DFT results

Ca3Mg4Ge4 (space group C2/m); LAK; density of states N(E) averaged over approximately EF ± 0.4 eV: 0.117 states/eV per atom
Br1 Rh1 Te1 (space group P2_1/m), two-dimensional crystal, 2L; r²SCAN+D3(BJ); me*: 0.27 m_0
B1 Pd6 Si1 Sr2 (space group R-3m), Ba_Sr, on 1 of 8 sublattice sites; vdW-DF-C09; density of states N(E) averaged over approximately EF ± 0.4 eV: 0.417 states/eV per atom
As1 Hf1 P1 Zr1 (space group P-6m2), (11-20)-oriented surface, 9.2 Å slab; MS1; work function φ: 3.8 eV
intermetallic SrMg2Cu2Sn2 (space group R-3m), (10-11)-oriented surface, 11.5 Å slab; PBEsol; calculated bandgap energy: 0.0 eV
scandium germanide (Sc5Ge3) (space group P6_3/mcm), Ti_Sc (8-fold site), on 1 of 20 sublattice sites; HSE06 (remark: doubtful: it includes the strain energy of another functional's geometry); substitution energy E_sub: 0.6 eV
intermetallic HfZrAg (space group I4mm); MACE-MPA-0 (machine-learned potential); bulk elastic modulus: 106 GPa
strontium tantalum oxide (SrTa4O11) (space group P6_322); optPBE-vdW; ΔHf: -3.2 eV/atom
Al3 As2 Ga1 Sb2 (space group Cmm2); PBEsol; volume per atom: 26 Å^3/atom
barium magnesium aluminum silicide (BaMgAl2Si) (space group Imm2), (100)-oriented surface, 9.0 Å slab; SCAN+rVV10; calculated bandgap energy: 0.0 eV
lead cadmium sulfide (Pb2CdS3) (space group Immm), V_S^{×} (site 2 of 2), 30-atom supercell, elemental reference states; r2SCAN; formation energy: 2.5 eV
InAlTe3 (space group Cc), (010) surface, 12.9 Å film; r²SCAN+D3(BJ)-ATM; surface energy per unit area: 0.4 J/m^2